Calculated properties

Crystal; Space group; Method; Elastic Debye temperature θ_D [K]
LiSrSb; #194; r2SCAN; 285.0
Ag2SrS2; #164; PBEsol; 258.9